Within r2SCAN+rVV10, the reaction Al-O + NH3 → Al-NH2 + H-O of one molecule with one Al-O bond in amorphous Al2O3 (at one 1.91 Å bond picked as typical, with the attacked Al bonded to 5 O, and the leaving O to 4 Al at angles of 91°, 92° and 156° to the bond, with the molecule beside it, before it reacts) (remark: a learned potential made the glass; other bonds change too; the starting state may be no true minimum) is found to have a Bader charge of the attacked Al of 2.50 e, a Bader charge of the leaving O of -1.68 e, a Bader charge of the molecule's N of -1.32 e and a Bader charge of the transferred H of 0.46 e. Within HISS, N on O's site in amorphous In-Ga-Zn oxide (In:Ga:Zn = 10:1:1) (remark: a learned potential made the glass; not checked against measurements, and a related check on crystals missed) is found to have a standard deviation over sites of the transition level (+1/-1) of 0.30 eV and a standard deviation over sites of the transition level above valence band (+1/-1) of 0.31 eV.